First-principles data

crystal, space group, method, remark, polycrystalline transverse sound velocity [km s⁻¹], Debye characteristic temperature from elastic data [K]
Sr₂Ca₂MgCdP₄, "Cm, #8", r²SCAN, -, 3.116, 351.1
Ti₆Mo₂Al₃Co, "Cmmm, #65", EAM (force field), -, 2.445, 319.6
Al₈P₅BiAs₂, "Pm, #6", GGA-PBEsol, -, 3.429, 404.5
Ba2Mg2Au2SiGe3, C2, PET-MAD-S 1.6 (machine-learned potential), -, 2.401, 279.0
Y₆NiSiGe, "P6̄, #174", MACE-MPA-0 (machine-learned potential), -, 2.083, 238.7
Pd₄Ag₂Au, "C2, #5", PET-OMAD-S (machine-learned potential), -, 1.908, 257.1
Rh₂ZnPdBi₈, "I4/mmm, #139", PET-OMat-S (machine-learned potential), -, 1.330, 149.2
Zr₄V₈W₄CN₇, "Fmm2, #42", MACE-MPA-0 (machine-learned potential), -, 3.292, 478.9
Ba₆Mg₆In₄GaGe, "P6̄2m, #189", r²SCAN, doubtful: it relaxed to a cell whose proportions differ from the given one's by over 8%, 1.728, 178.9
TaV₅Nb, "P1̄, #2", PET-OMat-S (machine-learned potential), -, 1.743, 239.2
Ca₄Pd₂CuAgP₄, "Imm2, #44", PET-OMat-S (machine-learned potential), -, 2.685, 328.2
W₃Ta₂NbPt₆, "C2/m, #12", PET-OMat-S (machine-learned potential), -, 2.595, 341.9
Co₃PdNi₂, "P4/mmm, #123", GGA-PBEsol, -, 3.330, 494.4
SrCaPd₂O₆, "Amm2, #38", r²SCAN, -, 3.562, 519.3
Ag₂TlInS₄, "I4̄, #82", BEEF-vdW, -, 1.577, 177.2
Hf₈TeSeS₂, "Imm2, #44", PET-OMat-S (machine-learned potential), -, 2.452, 294.6
Zr₄Ni₈AlGaSb₂, "C2/m, #12", SevenNet-l3i5 (machine-learned potential), -, 2.321, 312.7
Sc₈Sn₂Se₃S₃, "C2/m, #12", GGA-PBEsol, -, 3.102, 379.7
Ba₃PbTi₂Nb₂O₁₂, "I4mm, #107", MACE-MPA-0 (machine-learned potential), -, 3.370, 466.2
Cd5HgS2Se4, P1, PET-OMAD-S (machine-learned potential), -, 1.557, 174.3
Nb₄MnFe₅Al₂, "Amm2, #38", PET-OMat-S (machine-learned potential), -, 3.377, 468.1
MnFeAu4Ag12, P-1, MACE-MPA-0 (machine-learned potential), -, 1.513, 195.2
TiHfZr7, P-6m2, PET-OMAD-S (machine-learned potential), -, 2.261, 271.6
NaLa₂TlSeS₃, "Pm, #6", PET-OMat-S (machine-learned potential), -, 1.992, 215.0